According to HSE06, the (111) surface of vacancy-ordered double perovskite K2TiCl6 (space group Fm-3m) (16.9 Å film) has a calculated minimum direct band gap of 3.602 eV.
At the r2SCAN+rVV10 level, a (10-11)-oriented surface of Co2Ni3 (space group R-3m) (8.4 Å film) shows a magnetization M of 1.22 μB per atom.
At the r2SCAN level, the (100) surface of Mn2Fe3Ni2 (space group C2/m) (9.9 Å film) (remark: not the ground state; doubtful) shows a work function of 4.38 eV.
At the HSE06 level, a (010)-oriented surface of CuLa2NiPd (space group P21/m) (4.1 Å film) shows a calculated VBM–CBM gap of 0.00 eV.